formula, symmetry, method, result
RhTa3, #123, DFT-r2SCAN, unscreened free-carrier plasma energy ħω_p 5.68 eV; minimum unscreened ħω_p over polarizations 4.84 eV; lowest plasmon energy ħω_pl 22.11 eV; plasmonic quality factor −ε_1/ε_2 at 633 nm 0.29; total solar absorptance of an opaque surface 34 %; visible light transmittance of a 10 nm film 19 %
InCuSeS, #9, r²SCAN shifted to the HSE06 gap, refractive index extrapolated to infinite wavelength 2.89; electronic contribution to the dielectric constant 8.35; optical constant n at 589 nm 3.02; Δn (long-wavelength limit) 0.053; birefringence Δn at 589 nm 0.062; optical absorption edge at 1 μm⁻¹ (direct transitions only) 1.03 eV
6H-Ru2NiBa3O9, -, r²SCAN+U, maximum integrated spin magnetization within an atomic sphere 1.72 μ_B; stabilization energy of the best altermagnetic state over the best competing magnetic state -3.3 meV per magnetic atom
MnNa2Br2Cl2, #65, r²SCAN+U+rVV10 shifted to the HSE06 gap, optical absorption edge at 1 μm⁻¹ (direct transitions only) 5.49 eV; computed absorption threshold measured from the band-gap energy 0.91 eV; optical absorption edge at 10 μm⁻¹ (direct transitions only) 6.24 eV; direct absorption coefficient at 589 nm 0.00 per μm; ideal solar conversion efficiency of a 0.5 micron thick PV cell without phonon-assisted absorption 0.0 %
NpY2CeO8, #47, DFT-r2SCAN, m_h* along a 4.0 mₑ; m_h* along b 17 mₑ
ZnEuH4, #62, DFT-r2SCAN, EFG V_zz (Eu) 5.89 ×10²¹ V/m²; EFG asymmetry parameter η at the Eu site 0.41; abs(C_Q) for Eu 129 MHz; maximum europium nuclear quadrupole resonance (NQR) frequency 37.4 MHz; EFG V_zz (Zn) -3.16 ×10²¹ V/m²; EFG asymmetry parameter η at the Zn site 0.20
Sn4Pd2Co, #166, DFT-r2SCAN, N(E_F) 0.42 per eV per atom
Li4AsF, #36, DFT-r2SCAN, average Bader volume per Li atom 3.5 Å3; average Bader volume per As atom 48.9 Å3; average Bader volume per F atom 15.6 Å3
Rh6VHf, #123, DFT-r2SCAN, n(Hf 5d) per atom summed over filled states 2.9; E_F-referenced center of mass of the occupied Hf 5d partial DOS -3.06 eV; n(V 3d) per atom summed over filled states 3.7; E_F-referenced center of mass of the occupied V 3d partial DOS -2.24 eV; n(Rh 4d) per atom summed over filled states 8.2; E_F-referenced center of mass of the occupied Rh 4d partial DOS -2.90 eV
Mn2Rb3Cl2F5, #139, r²SCAN+U, EFG V_zz (Mn) -1.67 ×10²¹ V/m²; EFG asymmetry parameter η at the Mn site 0.00; abs(C_Q) for Mn 13.3 MHz; maximum manganese nuclear quadrupole resonance (NQR) frequency 3.99 MHz; EFG V_zz (Cl) 6.09 ×10²¹ V/m²; EFG asymmetry parameter η at the Cl site 0.00
La5PSe4, #139, r²SCAN+rVV10, enthalpy of formation -2.21 eV atom⁻¹
AgCuGaF6, C2/c, DFT-r2SCAN, energy offset ΔE to the next same-spin valence band 0.05 eV
Ti4La3CaO12, #6, r²SCAN+U, total magnetic moment per atom 0.00 Bohr magnetons per atom
SnCu4Ca2Sb3, #115, DFT-r2SCAN, ε_2^inter(3 eV) 20; ε_2^inter(5 eV) 6.4
silver hexacyanocobaltate(III), #162, DFT-r2SCAN, n(N 2p) per atom summed over filled states 3.7; DOS-weighted average of E − E_VBM over occupied N 2p states -3.64 eV
Pb2LiB5O10, #11, r²SCAN shifted to the HSE06 gap with spin–orbit coupling, refractive index extrapolated to infinite wavelength 1.85; electronic contribution to the dielectric constant 3.42; optical constant n at 589 nm 1.89; Δn (long-wavelength limit) 0.030; birefringence Δn at 589 nm 0.034; Abbe number V_d 31